Calculated properties

- ScHfInN [#186]: PBEsol net magnetic moment 0.00 μB per atom
- K4SnO4 [P-1], (110) surface: r2SCAN surface energy 0.39 J/m²